Calculated properties

formula, system, method, remark, E_VBM − E_vac of the slab [eV], absolute conduction band edge energy of the slab (vacuum scale) [eV]
"H adsorbed on clean Si(111)-2×2 (adatom and rest-atom structure), 15.6 atoms/nm²", surface unit cell of 1.53 nm², HSE06//r2SCAN+rVV10, "a rebuilt layer, which a real surface needn't reach; r2SCAN+rVV10 missed its lab check on level shifts", -5.24, -3.51
"amorphous HfO2 with 1.7 Cl per nm² put in place of OH, relative to a starting surface with 6.7 OH per nm²", surface unit cell of 1.20 nm², r2SCAN+rVV10, "a rebuilt layer, which a real surface needn't reach; one patch of a glass that a learned potential made", -6.37, -2.01